Ag<sub>2</sub>Al<sub>2</sub>Te<sub>3</sub>Se (C2, #5), F<sub>Te</sub>, site 2a at 0 0.71 0 | r2SCAN+rVV10 with HSE06 band edges | E(+/-) - E<sub>VBM</sub>: 1.07 eV | E<sub>CBM</sub> - E(+/-): 1.00 eV